Computed values

formula & space group & system & method & remark & isotropic ²⁷Al hyperfine coupling a [MHz] & axial ²⁷Al hyperfine coupling b (A∥ = a + 2b) [MHz] \\
\hline
AlN & - & B-vacancy pair (BAl–VN), charge +2, spin 1/2, about Cs symmetry, nucleus: Al with 4 N at 1.88 to 1.98 Å, 3.09 Å from the atom with the most spin & r2SCAN on HSE06 geometries & the isotropic part lacks core polarization & 7.75 & 0.28 \\
α-Al$_2$O$_3$ & R$\bar{3}$c & Zn-vacancy pair (ZnAl–VAl), charge -2, spin 1, about C1 symmetry, nucleus: Al with 6 O at 1.83 to 1.99 Å, 1.92 Å from the atom with the most spin & HSE06 & the isotropic part lacks core polarization & -11.7 & 0.65 \\